DFT results

rhombohedral PdPtAg<sub>2</sub> in No. 160 by r2SCAN => states at the Fermi level per eV per atom of its element (Pd 4d) 0.70, states at the Fermi level per eV per atom of its element (Pt 5d) 0.52, states at the Fermi level per eV per atom of its element (Ag 4d) 0.036
monoclinic Y<sub>3</sub>Ir<sub>3</sub>Si in No. 12 by r2SCAN => colour CIELAB (L*) 79, colour CIELAB (a*) 2, colour CIELAB (b*) 1, colour CIELAB (C*) 3